## In3Al3P5As (P1), neutral P vacancy (site 2 of 5), 24-atom cell, from the pure elements
SevenNet-l3i5+D3(BJ) (machine-learned potential) results
formation energy E_f: 2.95 eV

## ScFe2Al4 (I4/mmm), neutral vacancy on the Sc sublattice (VSc), relative to the pure elements, supercell of 28 atoms
MACE-MPA-0 (machine-learned potential) results
formation energy E_f: 1.08 eV